Calculated properties

hafnium tin selenide (HfSnSe$_{4}$), ultrathin sheet; DFT-PBEsol; average nearest-neighbour interatomic distance 2.675 angstrom; thickness t measured between outermost atomic centres 3.177 angstrom; cell parameter a 3.715 angstrom; cell length b 6.635 angstrom; avg. NN distance at the Hf site (6 neighbors) 2.671 angstrom